Calculations on BeCuGaTe3 (Cc) with MACE-MPA-0+D3(BJ) (machine-learned potential) yield a K0 of 59 GPa.

With PET-OMat-S (machine-learned potential), we obtain for PdAuIn (Imma) a K0 of 89 GPa.